Calculated properties

[DFT (r2SCAN)] ZnMg3Ba in P21/m: states at the Fermi level per eV per atom of its element (Ba 5d) = 1.26, states at the Fermi level per eV per atom of its element (Zn 3d) = 0.005
[DFT (r2SCAN)] Mo3Dy2Si4 in P21/c: states at the Fermi level per eV per atom of its element (Dy 5d) = 0.21, states at the Fermi level per eV per atom of its element (Mo 4d) = 0.69, states at the Fermi level per eV per atom of its element (Si 3p) = 0.074
[DFT (r2SCAN)] InAuPt2 in Pmmm: states at the Fermi level per eV per atom of its element (Pt 5d) = 0.20, states at the Fermi level per eV per atom of its element (Au 5d) = 0.10, states at the Fermi level per eV per atom of its element (In 5s) = 0.040, states at the Fermi level per eV per atom of its element (In 5p) = 0.19
[DFT (r2SCAN)] Sc2Mo2C3 in C2/m: states at the Fermi level per eV per atom of its element (Sc 3d) = 0.27, states at the Fermi level per eV per atom of its element (Mo 4d) = 0.43, states at the Fermi level per eV per atom of its element (C 2p) = 0.12